polar orthorhombic (Pca21) Hf0.5Zr0.5O2 with Gd on 6.25% of the cation sites and compensating vacancies on 1.56% of the O sites, (111) film at 0% biaxial strain, one quasi-random Hf15Zr15Gd2O63 cell, lowest unconstrained path found for polarization reversal in 32 formula units / r2SCAN+rVV10 (remark: 4f levels left out) / transition-state cell volume normalised by the number of cation sites: 33.85 Å3 / calculated E_gap (at the transition state): 4.2 eV
antipolar Pbca-Hf0.5Zr0.5O2 with 6.25% of the host cations replaced by silicon, clamped to the polar phase's (111) plane at 0% biaxial strain, in its own lowest orientation, one quasi-random Hf15Zr15Si2O64 cell / r2SCAN+rVV10 / cell volume divided by the number of cation sites: 33.11 Å3 / σ∥ (mean in-plane stress, tensile positive): 1.8 GPa
antipolar Hf0.5Zr0.5O2 (orthorhombic, Pbca, No. 61) with cation-site occupancies of 6.25% La and 3.12% Ge and a compensating O-site vacancy fraction of 1.56%, stress-free, one quasi-random Zr15Hf14La2GeO63 cell / r2SCAN+rVV10 / cell volume divided by the number of cation sites: 33.73 Å3
Zr-doped wurtzite Al0.75Sc0.25N with Zr on 12.5% of cation sites and charge-compensating vacancies on 4.17% of cation sites, stress-free, one quasi-random Al28Sc12Zr6N48 cell, uniform polarization reversal through the layered hexagonal structure / r2SCAN+rVV10 / transition-state cell volume normalised by the number of cation sites: 22.70 Å3 / c/a ratio at the saddle point: 1.288 / calculated E_gap (at the transition state): 2.1 eV
halite-type Al0.75Sc0.25N with gadolinium replacing 4.17% of the host cations, stress-free, one quasi-random Al34Sc12Gd2N48 cell / r2SCAN+rVV10 / cell volume divided by the number of cation sites: 18.83 Å3
polar Pca2₁ phase of ZrO2 with 6.25 cat.% Sc and compensating vacancies on 1.56% of O sites, (111) film at +1% biaxial strain, one quasi-random Zr30Sc2O63 cell, uniform polarization reversal with the polar and spacer layers swapping roles / r2SCAN+rVV10 / transition-state cell volume normalised by the number of cation sites: 34.07 Å3 / calculated E_gap (at the transition state): 4.2 eV
Lu/Ta-codoped ZrO2 in the antipolar Pbca phase, 6.25 cation% Lu and 6.25 cation% Ta, stress-free, one quasi-random Zr28Lu2Ta2O64 cell / r2SCAN+rVV10 / cell volume divided by the number of cation sites: 33.61 Å3
antipolar Pbca phase of ZrO2, clamped to the polar phase's (111) plane at +3% biaxial strain, in its own lowest orientation / r2SCAN+rVV10 / cell volume divided by the number of cation sites: 34.90 Å3 / σ∥ (mean in-plane stress, tensile positive): 10.9 GPa
zinc blende Al0.67Sc0.33N with Ga on 8.33% of the cation sites, stress-free, one quasi-random Al28Sc16Ga4N48 cell / r2SCAN+rVV10 / cell volume divided by the number of cation sites: 23.41 Å3
t-Hf0.5Zr0.5O2:Ga (P42/nmc) with 12.5% Ga on the cation sublattice and 3.12% charge-compensating V_O on the O sublattice, clamped to the polar phase's (001) plane at 0% biaxial strain, in its own lowest orientation, one quasi-random Hf14Zr14Ga4O62 cell / r2SCAN+rVV10 (remark: the tetragonal cell is distorted, and is tetragonal only on average) / cell volume divided by the number of cation sites: 33.26 Å3 / σ∥ (mean in-plane stress, tensile positive): 1.9 GPa
wurtzite Al0.67Sc0.33N with Ge on 12.5% of the cation sites and compensating vacancies on 4.17% of the cation sites, stress-free, one quasi-random Al24Sc16Ge6N48 cell, lowest unconstrained path found for polarization reversal in 48 formula units / r2SCAN+rVV10 / transition-state cell volume normalised by the number of cation sites: 23.22 Å3 / c/a ratio at the saddle point: 1.473 / calculated E_gap (at the transition state): 2.7 eV
polar Pca2₁ phase of Hf0.5Zr0.5O2 with 6.25 cat.% Y and compensating vacancies on 1.56% of O sites, clamped to the polar phase's (001) plane at +2% biaxial strain, in its own lowest orientation, one quasi-random Hf15Zr15Y2O63 cell / r2SCAN+rVV10 / cell volume divided by the number of cation sites: 34.57 Å3 / σ∥ (mean in-plane stress, tensile positive): 5.8 GPa
wurtzite ZnO alloyed with Sr at 25% of the cation sites, stress-free, one quasi-random Zn36Sr12O48 cell / r2SCAN+rVV10 / cell volume divided by the number of cation sites: 26.70 Å3 / c-to-a ratio: 1.577 / ⟨u⟩: 0.3868
wurtzite AlN alloyed with Sb at 33.3% of the cation sites, stress-free, one quasi-random Al32Sb16N48 cell / r2SCAN+rVV10 / cell volume divided by the number of cation sites: 24.75 Å3 / c-to-a ratio: 1.632 / ⟨u⟩: 0.3770
Hf0.5Zr0.5O2:Ce (Pca2₁, Ce on 18.8% of cation sites), stress-free, one quasi-random Hf13Zr13Ce6O64 cell / r2SCAN+rVV10 / cell volume divided by the number of cation sites: 35.00 Å3 / average polar distortion amplitude per anion, measured from the fluorite positions: 0.249 angstrom
Sn-doped, O-deficient polar orthorhombic Pca2_1 ZrO2 with Sn on 6.25% of cation sites and uncompensated vacancies on 3.12% of O sites, stress-free, one quasi-random Zr30Sn2O62 cell, uniform polarization reversal with the polar and spacer layers swapping roles / r2SCAN+rVV10 / transition-state cell volume normalised by the number of cation sites: 34.28 Å3 / calculated E_gap (at the transition state): 2.8 eV
Zn-Nb co-doped wurtzite GaN with 33.3% Zn and 16.7% Nb on the cation sites, stress-free, one quasi-random Ga24Zn16Nb8N48 cell / r2SCAN+rVV10 / cell volume divided by the number of cation sites: 23.93 Å3 / c-to-a ratio: 1.597 / ⟨u⟩: 0.3815
GaN:B (16.7 cat%), layered hexagonal structure with the layers fixed flat, stress-free, one quasi-random Ga40B8N48 cell / r2SCAN+rVV10 / cell volume divided by the number of cation sites: 21.76 Å3 / c-to-a ratio: 1.653
antipolar orthorhombic (Pbca) HfO2 with Pb on 3.12% of the cation sites and compensating vacancies on 1.56% of the O sites, stress-free, one quasi-random Hf31PbO63 cell / r2SCAN+rVV10 / cell volume divided by the number of cation sites: 33.07 Å3
HfO2, polar orthorhombic Pca21 structure, O sublattice 3.12% vacant with no charge compensation, (001) film at 0% biaxial strain, Hf32O62 cell, uniform polarization reversal through the tetragonal structure / r2SCAN+rVV10 / transition-state cell volume normalised by the number of cation sites: 33.10 Å3 / calculated E_gap (at the transition state): 1.7 eV
t-Hf0.5Zr0.5O2:Sc (P42/nmc) with 6.25% Sc on the cation sublattice and 1.56% charge-compensating V_O on the O sublattice, clamped to the polar phase's (001) plane at -1% biaxial strain, in its own lowest orientation, one quasi-random Hf15Zr15Sc2O63 cell / r2SCAN+rVV10 / cell volume divided by the number of cation sites: 32.87 Å3 / σ∥ (mean in-plane stress, tensile positive): -2.8 GPa
Hf0.5Zr0.5O2:Ti (Pca2₁, Ti on 6.25% of cation sites), (001) film at -3% biaxial strain, one quasi-random Hf15Zr15Ti2O64 cell, lowest unconstrained path found for polarization reversal in 32 formula units / r2SCAN+rVV10 / transition-state cell volume normalised by the number of cation sites: 31.93 Å3 / calculated E_gap (at the transition state): 3.5 eV
antipolar Pbca-HfO2 with 6.25% of the host cations replaced by cerium, clamped to the polar phase's (111) plane at +3% biaxial strain, in its own lowest orientation, one quasi-random Hf30Ce2O64 cell / r2SCAN+rVV10 / cell volume divided by the number of cation sites: 34.60 Å3 / σ∥ (mean in-plane stress, tensile positive): 11.1 GPa
ZrO2:Si (Pca2₁, Si on 6.25% of cation sites), (001) film at -3% biaxial strain, one quasi-random Zr30Si2O64 cell, uniform polarization reversal with oxygen crossing the cation planes, through Pbcm / r2SCAN+rVV10 / transition-state cell volume normalised by the number of cation sites: 32.23 Å3 / calculated E_gap (at the transition state): 4.1 eV